Calculated properties

Task: estimate the TASK result for an N dangling bond (backed by two Si) with added H near the interface of SiO2 on Si3N4 (within non-crystalline Si<sub>3</sub>N<sub>4</sub>, 6.6 Å from interface no. 2) (remark: one site in one model; one charge is only metastable; a lower structure may be missing; the same calculation in HSE06 missed its lab check).
Answer: transition level above valence band of amorphous Si3N4 (+2/+1) -1.06 eV

Task: estimate the HSE06 result for an N vacancy in the near-interface region of Si<sub>3</sub>N<sub>4</sub> on polar-face GaN (3.3 Å inside GaN from its N-polar (000-1) interface with Si<sub>3</sub>N<sub>4</sub> (interface 2), bonded to 4 Ga) (remark: one site in one model; this method missed its lab check).
Answer: transition level above valence band of amorphous Si3N4 (+1/0) 2.64 eV, transition level below conduction band of amorphous Si3N4 (+1/0) 1.80 eV, transition level above valence band of GaN (0/-1) 2.98 eV, transition level below conduction band of GaN (0/-1) 0.23 eV, transition level above valence band of amorphous Si3N4 (0/-1) 2.72 eV and transition level below conduction band of amorphous Si3N4 (0/-1) 1.72 eV

Task: estimate the r2SCAN result for N vacancy in the vicinity of the a-Si<sub>3</sub>N<sub>4</sub>/a-Al<sub>2</sub>O<sub>3</sub> interface (mixed Al/Si coordination (2 Al, 2 Si), 0.2 Å inside a-Si<sub>3</sub>N<sub>4</sub> from interface 2) (remark: one site in one model; a metastable level in HSE06; the same calculation in HSE06 missed its lab check).
Answer: transition level above valence band of amorphous Si3N4 (+1/0) 1.02 eV

Task: estimate the HSE06 result for an N vacancy near the interface of Si3N4 on Si(001) (0.1 Å into the Si from interface 1, at a site bonded to 3 Si) (remark: one site in one model; this method missed its lab check).
Answer: transition level above valence band of amorphous Si3N4 (0/-1) 2.31 eV and transition level below conduction band of amorphous Si3N4 (0/-1) 2.13 eV